Crystal & Case & Theory & Remark & ²⁹Si Fermi contact term [MHz] & Axial spin-dipolar term b of the ²⁹Si A-tensor (A∥ = a$_{iso}$ + 2b) [MHz] \\
\hline
elemental silicon & Te at a substitutional site ($\mathrm{Te_{Si}}$), charge +1, spin 1/2, about Td symmetry, nucleus: Si with 3 Si at 2.34 Å and 1 Te at 2.65 Å, with the most spin, mean of 4 alike & HSE06 & probably depends on the cell's size; sensitive to the k-mesh; the isotropic part lacks core polarization & -10.1 & -9.43 \\